Compound & System & Method & Closest Ti-Cu approach [Å] & Q$_{Bader}$ of solute Ti [e] & Additional expansion perpendicular to the boundary plane vs. the clean boundary [Å] \\
\hline
Ti solute at the Σ13(320)[001] symmetric tilt grain boundary of fcc Cu & replacing Cu, 1.45 solute atoms per nm² & r2SCAN & 2.68 & 1.43 & 0.06 \\